DFT results

GaCo2Ge (Fm-3m, no. 225) (+2.25% uniaxial strain along [111]) was studied in PBEsol+DMFT, where its maximum long-time d-shell magnetic moment in the paramagnetic phase equals 0.344 μ_B, its maximum short-time (τ = 0) d-shell moment equals 1.374 μ_B and its quasi-particle mass in units of the bare band mass equals 1.658. PbTeS4 (P2/m, no. 10) was studied in LDA (remark: doubtful: it includes the strain energy of another functional's geometry), where its ΔEf equals -0.08 eV/atom. C10H4Br2N4S4 (P21/c, no. 14) (at 2 GPa) was studied in HSE06+D3(BJ), where its electron effective mass equals 1.40 m0. MoPt3 (Pm-3m) (+1.5% biaxial strain in the (001) plane, other dimensions held) was studied in LDA (remark: doubtful), where its mean magnitude of the group velocity on the Fermi surface equals 2.661 10⁵ m/s. Within r²SCAN+rVV10, LaRu2Si (Cmcm) (at 16 GPa) is found to have a DOS within ~0.2 eV of EF of 0.550 states/eV per atom. Within PBEsol, NiBaO3 (P63mc, no. 186) (+2% biaxial strain in the (10-10) plane) is found to have a c of 4.886 angstrom, a density of 6.080 g cm⁻³, a mean nearest-neighbour (NN) spacing of 2.052 angstrom, a d_min(Ba–first shell) of 2.760 angstrom, a maximum first-shell bond length around barium of 3.610 angstrom and a strain perpendicular to the (10-10) plane of -1.005 %. In the lab, unstrained NiBaO3 (NiBaO3 type, hexagonal, P63mc) shows c = 4.832 Å. CuAgS (Cmcm, no. 63) (-1% biaxial strain in the (001) plane) was studied in PBEsol+D3 (remark: doubtful: it relaxed to a cell whose proportions differ from the given one's by over 8%), where its lowest optical-branch frequency at the BZ center (negative for an imaginary mode) equals 45.68 cm^-1. BaKP (F-43m, no. 216) was studied in HSE06, where its electron effective mass equals 0.27 m0. Ni2RhW (I4/mmm, no. 139) (-1% biaxial strain in the (100) plane) was studied in PBEsol (remark: doubtful: the average over energy may be far from the value at the Fermi level itself, and can even change the other way), where its DOS within ~0.2 eV of EF equals 0.704 states/eV per atom. NiPd3Fe4 (I4/mmm, no. 139) (+1.6% biaxial strain in the (001) plane, other dimensions held) was studied in r2SCAN, where its computed band-gap energy equals 0.00 eV. Within SCAN, SnZrBa2O6 (P4/mmm, no. 123) is found to have a bulk modulus B of 167 GPa. Within r2SCAN, W2ScNaO8 (P-3m1, no. 164) is found to have a ΔEf of -2.64 eV/atom. Within r²SCAN-L, BiCu3Se4 (P-43m, no. 215) is found to have an atomic volume of 23.8 Å³/atom. Within r²SCAN+rVV10, CuCl2 (P21/c) is found to have a magnetic moment per atom of 0.33 μ_B/atom. Within AM05, ZnIr2Sc2 (Immm, no. 71) (remark: doubtful: it includes the strain energy of another functional's geometry) is found to have a ΔEf of -0.71 eV/atom. NaCl (R3m) was studied in DD-r²SCANH, where its computed band-gap energy equals 8.78 eV. Experimentally, NaCl (Fm-3m) has a band gap of 9.0 eV (approximate value).